Computed values

FeCoPd2 (space group Fm-3m), on the lattice of FeCoNi2; DFT (PBEsol); mean distance to the nearest neighbour: 2.409 Å; mean distance from the Pd site to its 8 nearest neighbours: 2.409 Å
PtPdGe2 (space group P2_1/m), +3% uniaxial strain along [010], other dimensions held; DFT (PBEsol); mean distance to the nearest neighbour: 2.495 Å; shortest distance from Pd to its first shell of neighbours: 2.492 Å; longest distance from Pd to its first shell of neighbours: 2.992 Å
Pb2Ti4O9F2 (space group C2/m), +1.12% shear strain between [010] and [100]; DFT (PBEsol); mean distance to the nearest neighbour: 1.982 Å; shortest distance from F to its first shell of neighbours: 2.279 Å; longest distance from F to its first shell of neighbours: 2.565 Å
GeCO4 (space group P2_1), on the lattice of SiCO4; DFT (PBEsol); mean distance to the nearest neighbour: 1.499 Å; mean distance from the Ge site to its 4 nearest neighbours: 1.765 Å
GeBiAsTe4 (space group I-4m2), on the lattice of GeBiSbTe4; DFT (PBEsol); mean distance to the nearest neighbour: 2.990 Å; mean distance from the As site to its 6 nearest neighbours: 3.002 Å
aluminium arsenide (space group F-43m), on the lattice of AlP; DFT (PBE); mean distance to the nearest neighbour: 2.384 Å; mean distance from the As site to its 4 nearest neighbours: 2.384 Å
Fe5Co6Pt (space group Pmmm), +3.6% shear strain between [100] and [001]; DFT (LDA); mean distance to the nearest neighbour: 2.355 Å; shortest distance from Fe to its first shell of neighbours: 2.307 Å; longest distance from Fe to its first shell of neighbours: 2.900 Å
Ba (space group Im-3m); DFT (PBE) (remark: doubtful); mean distance to the nearest neighbour: 4.352 Å; lattice constant a: 5.025 Å; mean distance from the Ba site to its 8 nearest neighbours: 4.352 Å [measured: a = 5.01 Å (bcc, 298 K)]
In3GaSe3S (space group P3m1), +2.4% biaxial strain in the (0001) plane, other dimensions held; PBE+D3(BJ); mean distance to the nearest neighbour: 2.612 Å; shortest distance from S to its first shell of neighbours: 2.569 Å; longest distance from S to its first shell of neighbours: 2.569 Å
Sc3Al2InN6 (space group C2/m), +3% biaxial strain in the (001) plane, other dimensions held; DFT (PBEsol); mean distance to the nearest neighbour: 2.129 Å; shortest distance from N to its first shell of neighbours: 2.031 Å; longest distance from N to its first shell of neighbours: 2.408 Å
PbCdS2 (space group I4/mcm), on the lattice of PbHgS2; DFT (r2SCAN); mean distance to the nearest neighbour: 2.740 Å; mean distance from the Cd site to its 4 nearest neighbours: 2.595 Å
Sr6SiGeO2 (space group Pmma), +2.4% biaxial strain in the (001) plane, other dimensions held; DFT (PBE); mean distance to the nearest neighbour: 2.727 Å; shortest distance from Ge to its first shell of neighbours: 3.190 Å; longest distance from Ge to its first shell of neighbours: 3.357 Å
Pd4Sn2Si3 (space group Amm2), on the lattice of Pd4Ge2Si3; DFT (r2SCAN); mean distance to the nearest neighbour: 2.427 Å; mean distance from the Sn site to its 11 nearest neighbours: 2.917 Å
Ni4AgCuSn2 (space group P4/mmm), -3% biaxial strain in the (100) plane, other dimensions held; DFT (PBE); mean distance to the nearest neighbour: 2.539 Å; shortest distance from Ni to its first shell of neighbours: 2.514 Å; longest distance from Ni to its first shell of neighbours: 3.249 Å
wurtzite mercury(II) sulfide, on the lattice of CdS; DFT (PBE); mean distance to the nearest neighbour: 2.568 Å; mean distance from the Hg site to its 4 nearest neighbours: 2.571 Å
GeSi3 (space group Cmcm), +4.5% uniaxial strain along [001], other dimensions held; DFT (r2SCAN); mean distance to the nearest neighbour: 2.379 Å; shortest distance from Ge to its first shell of neighbours: 2.422 Å; longest distance from Ge to its first shell of neighbours: 2.450 Å